DFT results

CaAg2Si2 (I4/mmm), -2.4% biaxial strain in the (100) plane by DFT (r2SCAN) => lattice constant c 10.29 Å, theoretical density 5.616 g/cc, avg. NN distance r_NN 2.560 Å, min. Ag–1NN distance 2.548 Å, longest Ag–neighbour distance in the first coordination sphere 2.583 Å, strain along the (100) plane normal 1.713 %
Fe3ZnGe2 (No. 191) by DFT (PBEsol) => density of states within about 0.2 eV of the Fermi energy 0.570 states/eV per atom, spin polarization near the Fermi level -34.41 %, highest spin magnetic moment among all atomic sites 1.647 μB, magnetocrystalline anisotropy energy (positive for an easy axis) 0.088 meV per atom, magnetocrystalline anisotropy energy density (positive for an easy axis) 1.017 MJ/m³, orbital contribution to the magnetic moment of the most magnetic element 0.057 μB
TaSbRh6 (No. 123), uniaxial [110] strain of -3.6%, laterally clamped by r2SCAN+D3(BJ)-ATM+SOC => density of states within about 0.2 eV of the Fermi energy 0.554 states/eV per atom
Hg3PI3 (Pm) by PET-OMAD-S (machine-learned potential) => bulk elastic modulus 17 GPa